Relaxed structures from a DFT study of interstitial O near the interface of SiO2 on the polar faces of Al0.25Ga0.75N

They can include metastable forms and reference structures, such as a clean host or a free molecule. Learned potentials proposed many of the starting structures, and made any amorphous part.

A periodic cell (Al20Ga59H6N75O74Si33, charge +2), relaxed in r2SCAN:
267
Lattice="11.4786 0 0 -0.4415 11.4701 0 0.8757 -0.6175 24.9292" pbc="T T T"
O 9.465 7.413 0.125
N 8.161 7.024 0.242
N 2.342 8.83 0.483
N 4.657 11.06 0.607
N 9.422 4.168 0.706
N 6.225 4.84 0.742
N 3.327 5.661 0.744
N 5.384 7.871 0.65
N 0.321 6.409 0.805
N 7.817 10.239 0.823
N 1.93 0.437 0.875
N 10.382 1.108 0.93
N 7.261 1.88 0.868
N 1.04 3.375 0.874
N 10.877 9.625 0.907
N 4.147 2.675 0.961
Ga 4.114 9.301 1.228
Ga 6.837 0.056 1.345
Ga 3.779 0.837 1.34
Ga 7.987 5.287 1.3
Ga 2.053 7.016 1.323
Ga 7.119 8.511 1.298
Al 1.154 10.108 1.314
Ga 9.046 2.375 1.417
Ga 11.191 4.693 1.388
Al 5.027 6.125 1.39
Al 9.515 10.825 1.437
Al 0.608 1.636 1.462
Ga 5.919 3.114 1.508
Ga 2.794 3.938 1.461
Ga 10.697 7.802 1.456
N 7.188 8.457 3.241
N 4.153 9.215 3.233
N 1.157 9.986 3.236
N 6.82 0.07 3.3
N 3.767 0.846 3.309
N 0.653 1.629 3.333
N 11.203 4.683 3.329
N 8.066 5.44 3.252
N 5.041 6.198 3.29
N 2.031 7.008 3.31
N 10.353 7.727 3.323
N 9.477 10.779 3.319
N 9.008 2.399 3.361
N 5.945 3.189 3.418
N 2.837 3.981 3.391
Ga 1.989 0.331 3.908
Ga 10.354 1.111 3.946
Al 6.345 4.96 3.943
Al 3.303 5.729 3.944
Ga 0.236 6.453 3.949
Ga 8.554 7.216 3.901
Al 5.453 7.967 3.886
Al 2.432 8.76 3.92
Ga 10.839 9.537 3.927
Ga 7.7 10.258 3.926
Ga 4.617 11.01 3.932
Ga 7.247 1.856 3.979
Ga 4.156 2.642 3.97
Ga 1.061 3.412 3.975
Ga 9.43 4.195 3.954
N 6.36 4.964 5.834
N 3.27 5.747 5.843
N 5.451 8.017 5.795
N 2.442 8.737 5.844
N 1.972 0.339 5.851
N 10.35 1.104 5.883
N 7.225 1.827 5.915
N 4.15 2.643 5.907
N 1.025 3.434 5.906
N 9.474 4.208 5.898
N 0.228 6.443 5.904
N 8.562 7.241 5.856
N 10.816 9.519 5.86
N 7.659 10.296 5.884
N 4.636 11 5.899
Al 6.8 0.076 6.499
Ga 3.736 0.833 6.499
Ga 0.647 1.613 6.5
Ga 9.011 2.387 6.476
Ga 5.933 3.175 6.504
Ga 2.814 3.949 6.476
Al 11.218 4.687 6.484
Ga 8.112 5.459 6.532
Ga 5.047 6.239 6.525
Al 1.971 6.981 6.457
Ga 10.34 7.742 6.483
Ga 7.209 8.498 6.514
Al 4.179 9.25 6.476
Ga 1.1 10.033 6.496
Ga 9.461 10.778 6.48
N 6.794 0.1 8.397
N 0.677 1.571 8.443
N 9.007 2.378 8.396
N 2.836 3.915 8.413
N 11.214 4.668 8.37
N 1.96 6.962 8.357
N 10.308 7.774 8.437
N 4.211 9.228 8.389
N 9.469 10.765 8.416
N 3.703 0.882 8.452
N 5.896 3.22 8.458
N 8.065 5.443 8.486
N 5.09 6.243 8.518
N 7.166 8.476 8.482
N 1.101 10.095 8.46
Ga 10.34 1.098 9.007
Ga 7.236 1.901 9.041
Al 4.146 2.669 8.954
Ga 9.444 4.16 9.03
Ga 3.302 5.682 9.049
Ga 0.155 6.464 8.963
Ga 2.415 8.761 8.955
Ga 7.691 10.278 9.03
Ga 4.589 11.041 9.048
Al 1.991 0.37 9.086
Ga 1.062 3.381 9.053
Al 6.344 4.944 9.144
Ga 8.547 7.238 9.119
Ga 10.815 9.541 9.111
Al 5.451 8.005 9.172
N 4.098 2.736 10.79
N 10.319 1.117 10.909
N 9.459 4.098 10.941
N 0.173 6.501 10.896
N 2.386 8.689 10.888
N 7.72 10.287 10.946
N 2.015 0.404 11.03
N 7.272 1.914 10.993
N 1.002 3.309 11.003
N 3.219 5.72 11.032
N 4.553 11.027 11.028
N 6.331 4.927 11.104
N 8.556 7.244 11.068
N 10.856 9.591 11.124
Al 1.902 6.962 11.228
N 5.366 8.079 11.164
Ga 6.808 0.11 11.538
Ga 11.219 4.676 11.532
Ga 3.829 1.007 11.56
Al 0.569 1.536 11.601
Al 9.032 2.366 11.587
Ga 5.834 3.078 11.592
Ga 2.771 3.896 11.643
Ga 1.217 10.07 11.639
Ga 9.447 10.835 11.598
Ga 8.16 5.407 11.657
Ga 10.35 7.747 11.742
Ga 7.229 8.543 11.716
Al 3.968 9.348 11.675
Ga 4.988 6.218 11.811
O 5.038 1.921 13.012
O 2.641 9.836 13.104
O 11.718 0.947 13.215
H 2.756 3.783 13.175
O 6.954 -0.066 13.305
O 9.322 2.138 13.275
O 11.391 5.13 13.272
H 10.498 7.865 13.279
O 8.699 5.176 13.359
O 7.541 8.912 13.482
O 4.952 6.008 13.625
O 9.09 11.036 13.759
Si 10.299 1.083 13.995
Si 7.5 10.409 14.072
Si 10.085 5.218 14.194
O 3.179 7.69 14.469
Si 5.161 2.248 14.625
O 6.349 3.384 14.697
Si 2.974 9.283 14.652
Si 4.047 6.37 14.913
O 4.408 9.974 14.863
O 3.684 2.728 15.085
O 10.044 6.587 15.095
O 2.915 5.231 15.201
O 10.146 4.026 15.26
O 5.538 0.987 15.544
O 10.596 1.464 15.53
O 6.893 10.48 15.579
O 1.116 3.224 15.706
Si 2.649 3.746 15.804
O 7.679 5.64 15.764
O 1.892 9.555 15.812
Si 5.33 10.886 15.839
Si 7.057 4.119 15.978
Si 11.034 2.955 16.056
Si 8.875 6.709 16.204
O 4.909 6.662 16.287
O 8.616 8.309 16.462
O 10.909 9.678 16.59
O 8.072 3.085 16.695
O 5.824 4.336 17.01
Si 0.944 9.395 17.14
Si 9.462 9.431 17.302
O 4.795 10.531 17.311
O 2.978 3.773 17.361
O 10.547 3.075 17.604
Si 5.483 5.813 17.582
O 9.386 6.163 17.636
O 8.614 10.789 17.583
O 1.031 7.913 17.834
Si 8.971 3.007 18.056
O 1.401 10.513 18.242
O 6.831 6.334 18.355
Si 3.087 4.605 18.721
O 4.328 5.653 18.688
O 8.741 1.625 18.835
Si 8.322 5.82 18.814
O 9.873 8.953 18.802
Si 8.419 0.052 18.909
O 1.765 5.517 18.921
Si 4.871 10.984 18.863
O 8.471 4.216 19.035
O 6.853 -0.14 19.101
O 4.461 0.886 19.07
Si 1.313 7.046 19.202
Si 1.655 -0.374 19.762
O 3.364 3.434 19.788
O 4.38 9.714 19.762
O 2.09 1.171 19.961
Si 3.572 1.853 20.042
O 2.516 7.8 19.97
O 8.764 6.633 20.123
Si 9.92 9.879 20.147
O 11.477 6.877 20.158
O 8.621 10.818 20.223
O 11.154 10.908 20.182
Si 3.2 9.079 20.681
O 2.092 10.249 20.823
Si 10.082 7.154 20.905
O 9.996 8.734 21.275
O 4.361 1.894 21.453
O 5.795 -0.267 22.073
O 3.599 8.593 22.185
O 9.892 6.377 22.344
Si 5.249 1.158 22.553
O 7.151 6.218 23.168
O 5.994 8.647 23.212
O 6.471 1.911 23.333
O 5.304 4.141 23.254
O 11.418 4.382 23.316
O 1.535 7.322 23.323
O 10.225 1.936 23.412
O 8.751 4.126 23.399
O 2.693 4.613 23.412
Si 8.707 6.648 23.384
O 1.542 0.842 23.517
O 8.611 8.259 23.492
Si 2.733 8.353 23.549
Ga 6.018 10.397 23.533
O 4.524 6.577 23.554
O 10.348 10.283 23.634
O 7.78 10.858 23.58
O 4.14 0.686 23.712
Ga 6.986 3.676 23.707
O 2.092 9.855 23.699
Si 10.201 3.487 23.809
Ga 1.193 5.591 23.756
Si 5.999 7.212 23.798
Ga 11.271 0.551 23.871
Si 4.149 5.01 23.873
Si 2.749 -0.053 24.035
Si 8.869 9.769 23.966
H 8.104 1.239 24.77
H 1.951 2.769 24.777
H 11.674 8.978 24.813
H 5.085 2.092 24.875

A periodic cell (Al20Ga59H6N75O74Si33, charge +2), relaxed in r2SCAN:
267
Lattice="11.4786 0 0 -0.4415 11.4701 0 0.8757 -0.6175 24.9292" pbc="T T T"
N 2.315 8.794 0.47
N 4.646 11.023 0.605
N 9.398 4.13 0.728
N 5.448 7.875 0.676
N 6.278 4.858 0.78
N 3.316 5.679 0.775
N 0.184 6.411 0.79
N 7.799 10.273 0.843
N 1.904 0.379 0.888
N 7.243 1.861 0.892
N 1.039 3.359 0.89
N 10.784 9.51 0.912
N 10.391 1.079 0.963
N 4.143 2.658 0.972
N 8.582 7.135 0.95
Ga 4.11 9.254 1.223
Ga 3.764 0.806 1.331
Ga 1.951 6.994 1.314
Ga 7.205 8.497 1.345
Al 1.083 10.032 1.31
Ga 6.813 0.041 1.368
Ga 9.038 2.344 1.424
Ga 11.161 4.663 1.389
Ga 8.035 5.297 1.429
Al 5.045 6.133 1.408
Al 0.612 1.613 1.482
Ga 5.92 3.121 1.52
Ga 2.796 3.935 1.464
Ga 10.409 7.692 1.456
Al 9.503 10.801 1.462
N 4.135 9.19 3.24
N 1.13 9.957 3.238
N 6.802 0.052 3.324
N 3.752 0.822 3.309
N 11.19 4.66 3.343
N 5.036 6.185 3.315
N 2.002 6.983 3.309
N 7.181 8.453 3.303
N 9.466 10.755 3.345
N 0.648 1.61 3.352
N 8.999 2.372 3.381
N 5.93 3.172 3.438
N 2.83 3.964 3.399
N 8.055 5.395 3.379
N 10.336 7.7 3.387
Ga 1.978 0.298 3.905
Al 3.289 5.718 3.942
Al 5.446 7.957 3.905
Al 2.411 8.734 3.917
Ga 10.824 9.497 3.941
Ga 4.599 10.985 3.937
Ga 10.348 1.085 3.956
Ga 7.233 1.839 3.99
Ga 4.142 2.618 3.971
Ga 1.055 3.397 3.98
Ga 9.43 4.158 3.994
Al 6.323 4.936 3.986
Ga 0.215 6.438 3.959
Ga 8.541 7.197 3.963
Ga 7.686 10.24 3.955
N 3.254 5.735 5.849
N 5.433 8.004 5.82
N 1.959 0.319 5.857
N 10.338 1.087 5.898
N 7.211 1.814 5.931
N 4.136 2.625 5.915
N 1.016 3.418 5.916
N 9.467 4.186 5.939
N 6.336 4.946 5.876
N 0.214 6.425 5.925
N 8.542 7.226 5.914
N 2.425 8.721 5.85
N 10.801 9.504 5.884
N 7.646 10.286 5.915
N 4.62 10.985 5.91
Al 6.783 0.063 6.512
Ga 3.721 0.817 6.503
Ga 0.637 1.597 6.502
Ga 8.998 2.363 6.492
Ga 5.915 3.155 6.52
Ga 2.805 3.936 6.477
Al 11.213 4.672 6.5
Ga 5.025 6.229 6.543
Al 1.956 6.966 6.463
Ga 10.328 7.726 6.499
Ga 7.19 8.487 6.538
Al 4.161 9.236 6.486
Ga 1.086 10.016 6.503
Ga 9.449 10.761 6.495
Ga 8.095 5.439 6.554
N 6.78 0.092 8.411
N 0.663 1.562 8.449
N 8.993 2.363 8.412
N 2.825 3.907 8.418
N 11.205 4.657 8.387
N 1.948 6.953 8.367
N 4.195 9.22 8.402
N 9.455 10.756 8.436
N 3.688 0.874 8.459
N 5.881 3.208 8.475
N 8.05 5.432 8.511
N 5.073 6.235 8.538
N 10.295 7.766 8.459
N 7.149 8.471 8.508
N 1.087 10.085 8.472
Ga 10.33 1.088 9.019
Al 4.132 2.658 8.96
Ga 9.432 4.147 9.036
Ga 0.145 6.455 8.966
Ga 2.401 8.751 8.964
Ga 7.676 10.272 9.047
Al 1.978 0.362 9.089
Ga 7.222 1.891 9.055
Ga 1.055 3.369 9.055
Ga 3.287 5.673 9.059
Ga 8.53 7.229 9.129
Ga 10.804 9.533 9.119
Ga 4.576 11.034 9.054
Al 6.327 4.935 9.157
Al 5.434 7.998 9.188
N 4.082 2.733 10.798
N 10.307 1.114 10.921
N 9.448 4.092 10.943
N 0.156 6.502 10.902
N 2.372 8.683 10.899
N 2.001 0.403 11.032
N 7.261 1.913 11.005
N 0.992 3.304 11.006
N 3.202 5.715 11.043
N 7.707 10.286 10.964
N 4.545 11.028 11.033
N 6.315 4.923 11.119
N 8.537 7.243 11.084
N 10.843 9.59 11.141
Al 1.887 6.958 11.241
N 5.353 8.078 11.179
Ga 11.206 4.668 11.525
Ga 6.795 0.109 11.551
Ga 3.815 1.001 11.567
Al 0.558 1.534 11.607
Al 9.021 2.366 11.597
Ga 5.821 3.074 11.599
Ga 2.757 3.892 11.646
Ga 1.209 10.072 11.639
Ga 9.432 10.835 11.614
Ga 8.149 5.395 11.658
Ga 10.333 7.744 11.731
Ga 7.215 8.545 11.736
Al 3.958 9.351 11.674
Ga 4.972 6.216 11.818
O 5.019 1.91 13.01
O 2.65 9.879 13.086
O 11.711 0.954 13.225
H 2.731 3.772 13.18
O 6.955 -0.048 13.319
O 9.318 2.15 13.285
O 11.407 5.13 13.26
H 10.466 7.87 13.278
O 8.708 5.157 13.352
O 7.533 8.925 13.5
O 4.914 6.017 13.632
O 9.085 11.047 13.781
Si 10.294 1.097 14.007
Si 7.493 10.424 14.092
Si 10.096 5.229 14.174
O 3.133 7.717 14.437
Si 5.155 2.264 14.615
O 6.348 3.401 14.645
Si 2.984 9.318 14.626
O 4.435 9.974 14.835
Si 4 6.402 14.904
O 10.044 6.629 15.03
O 3.685 2.764 15.074
O 2.883 5.258 15.224
O 10.171 4.069 15.269
O 5.524 1.007 15.543
O 10.591 1.492 15.539
O 6.883 10.503 15.599
O 1.121 3.232 15.736
O 7.652 5.72 15.683
Si 2.65 3.764 15.82
O 1.927 9.646 15.785
Si 5.314 10.903 15.837
Si 7.043 4.191 15.905
Si 11.034 2.981 16.068
Si 8.866 6.768 16.131
O 4.853 6.739 16.271
O 8.653 8.372 16.418
O 10.959 9.714 16.548
O 8.062 3.183 16.649
O 5.794 4.406 16.916
Si 0.992 9.445 17.11
Si 9.507 9.493 17.256
O 4.736 10.548 17.295
O 3.004 3.765 17.372
Si 5.461 5.869 17.529
O 9.373 6.18 17.546
O 8.673 10.863 17.526
O 10.523 3.108 17.608
O 1.141 7.947 17.753
Si 8.936 3.076 18.023
O 1.424 10.542 18.241
O 6.817 6.4 18.264
Si 3.122 4.613 18.724
O 4.352 5.67 18.674
Si 8.3 5.885 18.728
Si 8.43 0.1 18.844
O 8.654 1.688 18.774
O 9.921 9.04 18.761
O 1.804 5.539 18.898
Si 4.881 10.986 18.851
O 6.881 -0.199 19.023
O 8.444 4.289 19.004
O 4.525 0.914 19.096
Si 1.375 7.083 19.13
Si 1.689 -0.343 19.761
O 3.424 3.457 19.805
O 4.397 9.732 19.776
O 2.137 1.197 19.949
O 8.734 6.785 19.974
O 11.479 6.966 19.985
O 2.546 7.82 19.961
Si 3.616 1.872 20.06
Si 9.944 9.965 20.112
O 11.627 -0.492 20.18
O 8.654 10.911 20.169
Si 10.091 7.246 20.722
Si 3.218 9.091 20.697
O 2.108 10.264 20.825
O 10 8.795 21.215
O 4.361 1.879 21.495
O 5.83 -0.282 22.08
O 9.945 6.373 22.089
O 3.603 8.608 22.213
Si 5.247 1.124 22.585
Si 8.902 6.683 23.246
O 6.124 8.604 23.173
O 8.757 3.996 23.314
O 5.334 4.112 23.316
O 11.454 4.27 23.295
O 7.336 6.208 23.259
O 1.531 7.274 23.285
O 6.447 1.882 23.382
O 2.727 4.655 23.435
O 1.563 0.842 23.531
O 10.217 1.876 23.465
Ga 6.035 10.345 23.54
O 4.659 6.554 23.557
O 8.748 8.244 23.566
Si 2.693 8.333 23.551
O 10.371 10.28 23.649
O 7.792 10.839 23.557
O 4.148 0.594 23.726
Ga 7.027 3.66 23.74
Ga 1.161 5.547 23.748
O 2.014 9.819 23.704
Si 10.196 3.44 23.822
Si 6.13 7.191 23.825
Ga 11.3 0.535 23.901
Si 4.188 5.026 23.905
Si 8.892 9.783 23.994
Si 2.732 -0.099 24.053
O 9.826 6.181 24.526
H 8.094 1.22 24.794
H 1.943 2.742 24.793
H 11.598 8.904 24.817
H 5.098 2.084 24.886

A periodic cell (Al20Ga59H6N75O74Si33, charge +1, net moment 1 μB), relaxed in r2SCAN:
267
Lattice="11.4786 0 0 -0.4415 11.4701 0 0.8757 -0.6175 24.9292" pbc="T T T"
N 5.895 8.48 0.076
N 2.262 8.86 0.443
N 8.572 7.195 0.469
N 3.319 5.744 0.64
N 9.435 4.178 0.665
N 6.277 4.922 0.702
N 0.207 6.455 0.684
N 1.954 0.456 0.848
N 7.257 1.91 0.816
N 1.068 3.429 0.82
N 10.765 9.603 0.844
N 7.898 10.508 0.763
N 4.627 11.043 0.839
N 10.464 1.193 0.895
N 4.164 2.707 0.891
O 5.04 7.846 0.967
Ga 8.067 5.426 1.249
Ga 10.376 7.733 1.237
Ga 7.486 8.69 1.247
Ga 6.789 0.099 1.343
Ga 11.184 4.717 1.331
Ga 1.948 7.041 1.264
Al 1.049 10.117 1.284
Ga 3.798 0.873 1.365
Ga 9.049 2.405 1.374
Ga 2.818 3.992 1.368
Al 4.989 6.054 1.409
Ga 3.901 9.441 1.361
Al 9.564 10.95 1.447
Al 0.669 1.696 1.456
Ga 5.946 3.171 1.465
N 8.057 5.472 3.227
N 1.993 7.031 3.249
N 10.303 7.746 3.204
N 7.187 8.528 3.162
N 1.123 10.013 3.199
N 6.82 0.117 3.31
N 3.74 0.901 3.33
N 0.66 1.67 3.316
N 9.002 2.426 3.321
N 2.837 4.027 3.314
N 11.195 4.711 3.272
N 5.023 6.209 3.277
N 4.09 9.233 3.303
N 9.477 10.83 3.305
N 5.938 3.223 3.378
Al 5.447 8.004 3.831
Ga 1.973 0.357 3.903
Ga 10.355 1.161 3.938
Ga 1.064 3.462 3.94
Ga 9.418 4.227 3.917
Al 6.349 4.982 3.925
Al 3.273 5.764 3.919
Ga 0.183 6.496 3.881
Ga 8.535 7.248 3.872
Al 2.375 8.772 3.927
Ga 10.804 9.53 3.871
Ga 7.69 10.312 3.923
Ga 4.606 11.056 3.919
Ga 7.242 1.895 3.965
Ga 4.147 2.692 3.953
N 1.952 0.356 5.839
N 6.347 4.985 5.813
N 3.246 5.774 5.814
N 0.2 6.466 5.849
N 8.538 7.266 5.825
N 5.446 8.039 5.753
N 2.406 8.75 5.836
N 10.79 9.53 5.814
N 10.337 1.134 5.867
N 7.211 1.86 5.901
N 4.135 2.677 5.889
N 1.017 3.464 5.87
N 9.46 4.231 5.864
N 7.644 10.322 5.872
N 4.62 11.027 5.888
Al 1.937 6.993 6.44
Al 4.163 9.268 6.442
Al 6.784 0.105 6.487
Ga 3.72 0.859 6.483
Ga 0.635 1.644 6.484
Ga 8.997 2.417 6.465
Ga 5.919 3.203 6.502
Ga 2.798 3.976 6.47
Al 11.2 4.71 6.457
Ga 8.1 5.481 6.516
Ga 5.032 6.264 6.499
Ga 10.317 7.759 6.462
Ga 7.194 8.52 6.501
Ga 1.067 10.051 6.476
Ga 9.449 10.799 6.458
N 11.195 4.675 8.342
N 1.937 6.965 8.336
N 6.776 0.117 8.385
N 3.685 0.896 8.439
N 0.663 1.589 8.425
N 8.989 2.395 8.383
N 2.821 3.928 8.4
N 10.288 7.778 8.411
N 4.196 9.238 8.36
N 1.077 10.106 8.434
N 9.451 10.777 8.395
N 5.88 3.237 8.453
N 8.049 5.456 8.471
N 5.074 6.256 8.495
N 7.148 8.489 8.466
Al 4.128 2.685 8.949
Ga 2.396 8.769 8.915
Ga 10.322 1.114 8.984
Ga 7.221 1.916 9.037
Ga 9.428 4.175 9.029
Ga 3.289 5.693 9.04
Ga 0.126 6.468 8.957
Ga 7.669 10.291 9.014
Ga 4.574 11.05 9.032
Al 1.97 0.38 9.062
Ga 1.042 3.4 9.053
Al 6.332 4.962 9.142
Ga 8.527 7.249 9.119
Ga 10.79 9.543 9.085
Al 5.434 8.015 9.156
N 4.09 2.734 10.784
N 2.37 8.692 10.844
N 10.306 1.123 10.889
N 9.438 4.105 10.941
N 0.16 6.487 10.886
N 7.697 10.291 10.937
N 1.998 0.392 11.015
N 7.259 1.915 10.99
N 0.998 3.308 10.999
N 3.211 5.727 11.024
N 4.537 11.023 11.026
N 6.317 4.938 11.11
N 8.542 7.244 11.065
N 10.834 9.575 11.087
Al 1.885 6.96 11.183
N 5.349 8.077 11.154
Ga 6.796 0.113 11.544
Ga 3.811 1.008 11.522
Ga 11.203 4.67 11.537
Ga 9.441 10.831 11.533
Al 0.554 1.536 11.584
Al 9.025 2.37 11.574
Ga 5.822 3.084 11.579
Ga 1.186 10.049 11.586
Ga 2.755 3.897 11.664
Ga 8.164 5.405 11.677
Ga 7.221 8.54 11.706
Al 3.948 9.332 11.655
Ga 4.973 6.217 11.823
Ga 10.338 7.74 11.761
O 5.047 1.949 13.027
O 2.633 9.701 13.11
O 11.698 0.922 13.193
H 2.809 3.809 13.184
O 6.93 -0.064 13.32
O 9.307 2.116 13.267
O 11.365 5.089 13.291
H 10.54 7.844 13.277
O 8.666 5.206 13.4
O 7.493 8.906 13.485
O 4.94 6.042 13.659
O 9.062 11.017 13.793
Si 10.281 1.052 13.977
Si 7.474 10.4 14.074
Si 10.057 5.187 14.211
Si 5.161 2.239 14.637
O 3.209 7.664 14.705
Si 2.965 9.25 14.682
O 6.344 3.372 14.783
O 4.374 10.002 14.858
Si 4.1 6.33 15.006
O 3.682 2.675 15.127
O 10.057 6.51 15.19
O 10.123 3.971 15.277
O 2.972 5.19 15.302
O 10.61 1.42 15.517
O 5.56 0.988 15.567
O 6.864 10.455 15.601
O 1.123 3.209 15.744
O 1.858 9.583 15.821
Si 5.302 10.885 15.839
Si 2.666 3.698 15.854
O 7.717 5.517 15.918
Si 11.037 2.91 16.047
Si 7.084 4.005 16.087
Si 8.903 6.601 16.296
O 5.011 6.534 16.382
O 8.566 8.202 16.523
O 10.872 9.571 16.63
O 8.088 2.924 16.77
Si 0.933 9.389 17.147
O 5.896 4.206 17.176
Si 9.429 9.316 17.322
O 4.689 10.55 17.303
O 2.998 3.677 17.421
O 10.577 2.971 17.62
O 8.618 10.7 17.64
Si 5.551 5.698 17.701
O 9.427 6.13 17.761
O 1.097 7.945 17.91
Si 9.021 2.894 18.104
O 1.299 10.563 18.229
O 6.884 6.217 18.534
Si 5.208 -0.449 18.845
Si 3.086 4.535 18.765
O 4.361 5.542 18.778
O 9.782 8.846 18.842
Si 8.355 -0.022 18.888
O 8.808 1.508 18.933
O 1.782 5.494 18.892
Si 8.399 5.715 18.944
O 6.791 -0.176 19.006
O 4.404 0.931 19.107
O 8.543 4.099 19.091
Si 1.392 7.021 19.233
Si 1.522 -0.418 19.771
O 4.278 9.78 19.789
O 3.245 3.388 19.885
O 2.641 7.689 20.019
O 2.038 1.077 20.081
O 10.966 10.922 20.115
Si 3.501 1.819 20.151
O 11.579 6.892 20.222
Si 9.844 9.774 20.163
O 8.911 6.423 20.307
O 8.376 10.586 20.303
Si 3.143 9.057 20.708
O 1.867 10.059 20.776
Si 10.206 7.078 21.027
O 9.989 8.677 21.305
O 6.058 -0.043 21.582
O 4.289 1.836 21.56
Ga 6.928 10.282 21.858
O 6.476 8.541 22.123
O 3.605 8.72 22.242
Si 5.372 1.082 22.501
O 10.224 6.458 22.551
O 5.458 4.305 23.151
O 2.885 4.957 23.206
O 7.561 6.3 23.218
O 1.501 7.387 23.247
Si 6.368 7.434 23.243
O 6.483 1.948 23.305
O 11.575 4.277 23.287
O 7.869 10.81 23.286
O 10.314 1.924 23.353
O 8.845 4.088 23.352
O 1.743 0.965 23.483
O 4.912 6.771 23.464
O 10.477 10.422 23.524
O 4.362 0.341 23.599
Si 2.651 8.444 23.556
O 8.874 8.368 23.587
Ga 7.074 3.713 23.673
Ga 1.25 5.616 23.653
Si 9.089 6.769 23.66
O 1.944 9.904 23.69
Si 10.282 3.47 23.78
Si 4.338 5.234 23.764
Ga 11.463 0.65 23.853
Si 9.018 9.928 23.941
Si 2.856 -0.052 24.014
H 8.067 1.264 24.721
H 1.952 2.767 24.725
H 5.148 2.082 24.804
H 11.601 9.078 24.751
